Calculated properties

* HfTiSnS₆ in R3, atomically thin sheet, 1L nanosheet: N12-SX (remark: doubtful) ionisation energy 7.1 eV
* Au₃InGaSb, thin film exposing the (100) face, thickness: approx. 8 Å, indexing: ordered cell, substitution: Cd for outermost In: PBEsol work function 4.3 eV
* Ca2IrRh3 in R-3m, Mn substituting for Ir, 1 in 4: r2SCAN lattice parameter a 5.379 angstrom, c-axis lattice parameter 12.79 angstrom, average bond length at the dopant site (6 nearest neighbors) 2.643 angstrom, volumetric strain based on volume per atom 0.520 %
* Ba4SrSn3O12 in Im-3m, neutral Sn vacancy, 40-atom cell: HSE06 (remark: doubtful: a missing or small moment may come from starting with too little spin, or none) density of states within about 0.4 eV of the Fermi energy 0.642 states/eV per atom
* Fe₆Co₂PdPtNi₂ in Cm: GAM (remark: doubtful: it includes the strain energy of another functional's geometry) heat of formation 0.0 eV per atom
* PbSnSSe (10-10) in R-3m, 3.6 Å thick: PBEsol surface energy per unit area 0.5 J/m²
* LaNi₂In (11-20) in R-3m, 11.1 Å thick: BLYP (remark: doubtful: it includes the strain energy of another functional's geometry) surface energy per unit area 0.9 J/m²
* MoPd₇ (100) in I4/mmm, 9.7 Å thick: HSE06 calculated bandgap energy 0.0 eV
* InGa3Al2P6 in C2, neutral In interstitial, 36-atom cell, from the pure elements: PBEsol defect formation enthalpy ΔHf 3.7 eV
* SnZnO2 in P-1: r2SCAN calculated largest Eg near the Fermi energy 1.924 eV, calculated gap between the highest occupied and lowest unoccupied levels 1.924 eV
* TaTiCo₃Ru₃ in Pm: SevenNet-0 (machine-learned potential) B0 217 GPa
* magnesium tin nitride (110) in I-42d, 8.5 Å thick: PBEsol electron affinity (EA) 4.5 eV
* Ti₄C₂PSe in P-6m2, P_Se (q = 0) center, 32-atom supercell, elemental reference states: LDA (remark: doubtful: it includes the strain energy of another functional's geometry) defect formation enthalpy ΔHf 0.6 eV
* SrZnBiF in P4/nmm, Sn_Bi center, 1-in-8 replacement: HSE06 energy of substitution 0.4 eV
* BaSrPtZn in R3m, Ca_Sr center, 1-in-7 replacement: r2SCAN lattice parameter a 4.467 angstrom, c-axis lattice parameter 24.37 angstrom, average bond length at the dopant site (6 nearest neighbors) 3.101 angstrom, volumetric strain based on volume per atom -0.900 %
* Li₂EuGeS₄ (100) in I-42m, 6.5 Å thick: HSE06 highest spin moment of any atom 6.925 Bohr magnetons
* IrPTe in Pca21, (010) surface, 6.1 Å film: HISS calculated smallest direct gap 1.928 eV
* Ti₂ZrMoTe₈ in P2/m, atomically thin sheet, 1L nanosheet: HSE06 (remark: not the ground state; doubtful: it includes the strain energy of another functional's geometry) heat of formation -0.7 eV per atom
* RaWF₆ in R-3m: HSE06 calculated bandgap energy 1.6 eV
* Zr6MoAg in C2/m: LDA calculated bandgap energy 0.0 eV
* ThPd₂Ge₂ (100) in I4/mmm, 8.5 Å thick: MACE-MPA-0 (machine-learned potential) surface energy per unit area 1.2 J/m²
* V₂Pd₂AgAu in C2: PBEsol (remark: doubtful) net magnetic moment μ 0.0 μ_B/atom
* Eu₂RuH₆ (110) in Fm-3m, 7.8 Å thick: PBEsol surface energy per unit area 0.8 J/m²
* W₂TiSiC₄ (11-20) in P3m1, 6.4 Å thick: r2SCAN (remark: doubtful: the cells may differ in a second way, such as a distortion that only some of them made, so their differences needn't come from the stated change) work function 4.5 eV